DFT (PBE) gives the (110) surface of NaCr2S4 [P2/m] (6.0 Å film) a surface energy of 0.40 J/m². MACE-MPA-0 (machine-learned potential) gives neutral antisite carbon on the nitrogen sublattice in trigonal HfZrCN [P3m1] (supercell size: 36 atoms, reference: pure elements) a formation energy of 1.84 eV.